Computed values

According to SevenNet-0 (machine-learned potential), Na2PO8F (space group P3) (remark: doubtful) has an E_f of -0.83 eV/atom.
At the rev-vdW-DF2 level, AlB3N2Sb2 (space group Pmm2) shows an E_f of 0.32 eV/atom.
At the PET-OMat-S (machine-learned potential) level, FeCoNiPb (space group F-43m) shows an E_f of 0.34 eV/atom.
According to PBE+D3(BJ), V2WMoS8 (space group P3m1) has an E_f of -0.99 eV/atom.